{"compound": "Sr3Zr2O7", "space_group": "I4/mmm", "system": "(001)-oriented surface, terminated by O over Sr", "method": "r2SCAN", "displacement of surface oxygen atoms away from the middle of the slab [Å]": -0.03}
{"compound": "As2S5", "space_group": "Fdd2", "system": "(100) surface, ending in S (out of AsS) over As (out of AsS) and S", "method": "r2SCAN+rVV10", "displacement of surface sulfur atoms away from the middle of the slab [Å]": -1.16}
{"compound": "Ba8IrPtAu2", "space_group": "P2/m", "system": "(10-1)-oriented surface, terminated by 2 Ba over 2 Ba and IrPtAu2", "method": "r2SCAN", "displacement of surface barium atoms away from the middle of the slab [Å]": -0.10}
{"compound": "Gd5Fe2B6", "space_group": "R-3m", "system": "(10-11)-oriented surface, terminated by a half layer of B over Gd, Gd, 2 B and Fe", "method": "r2SCAN", "displacement of surface boron atoms away from the middle of the slab [Å]": -0.27}
{"compound": "SrCaVF6", "space_group": "P-31c", "system": "(10-10)-oriented surface, terminated by Ca (out of CaVF2) over 2 F, VF2 (out of CaVF2) and 2 F", "method": "r2SCAN+U", "displacement of surface calcium atoms away from the middle of the slab [Å]": -0.20}
{"compound": "Y3Pd2Si3", "space_group": "Cmcm", "system": "(010)-oriented surface, terminated by 2 Y over 2 Si", "method": "r2SCAN", "displacement of surface yttrium atoms away from the middle of the slab [Å]": -0.15}
{"compound": "MnAl (manganese aluminum)", "space_group": "Pmma", "system": "(001)-oriented surface, terminated by Al over 2 Mn", "method": "r2SCAN", "displacement of surface aluminum atoms away from the middle of the slab [Å]": 0.10}
{"compound": "RbGd2CuS4", "space_group": "Cmcm", "system": "(001)-oriented surface, terminated by a half layer of RbCuS over S", "method": "r2SCAN", "displacement of surface copper atoms away from the middle of the slab [Å]": -0.27, "displacement of surface sulfur atoms away from the middle of the slab [Å]": 0.05, "displacement of surface rubidium atoms away from the middle of the slab [Å]": -0.18}